DFT results

formula & symmetry & functional & maximum phonon frequency at Γ (simulation cell) [cm^-1] \\
\hline
monoclinic ordered MgTe$_{0.5}$S$_{0.5}$ & Cm & LDA & 350.1 \\